Simulation summary

crystal, space group, functional, remark, mixing energy relative to LaAu4 and LaAg4 in the I4/mmm structure [meV per atom]
LaAg2Au2, Immm, HSEsol, doubtful: the cell and its end members may not have kept one structure, -38.47